{"formula": "HfZrO4", "sg": "Pc", "case": "W on Hf's site next to a vacancy of Zr, polar orthorhombic phase, Hf and Zr in alternate (001) planes, charge 0", "xc": "DFT-r2SCAN", "remark": "such values missed their lab check, which had only other elements", "initial-state Zr 3d binding-energy shift from the perfect crystal (one atom 3.1 Å from the defect's centre) [eV]": 0.27, "initial-state Hf 4f binding-energy shift from the perfect crystal (one atom 3.8 Å from the defect's centre) [eV]": -0.18}